Calculated properties

amorphous InGaZnO4 (cooled at 3 K/ps), O atom (bonded to 1 In and 2 Ga; 3.23 Å from the defect) at an O vacancy holding one H (charge +1; as H on metal; the missing O was bonded to 2 In and 1 Zn; nearest metals Zn at 1.8 Å, In at 2.1 Å, In at 2.1 Å, Ga at 3.3 Å and Zn at 3.5 Å)
functional: r2SCAN meta-GGA
remark: such values missed their lab check; a learned potential made the glass
NQCC C_Q for ¹⁷O: 4.98 MHz
EFG tensor asymmetry: 0.58